Q: What does HSE06+D3 give for a sheet of Al2Si2P3Br3 in P31m (4 layers)?
A: The calculated energy band gap is 2.50 eV.

Q: What does DFT-HSE06 give for the NaO2Cl (100) surface in C2/c (film 11.6 angstroms in thickness)?
A: The calculated energy band gap is 4.62 eV.

Q: What does GW (G₀W₀@HSE06) give for RbScF2Cl2 in P4/mmm?
A: The calculated energy band gap is 9.03 eV.

Q: What does PBEsol+D3(BJ)+U give for the ZnHgMgS3 (010) surface in Imm2 (film 8.0 angstroms in thickness)?
A: The calculated energy band gap is 1.58 eV.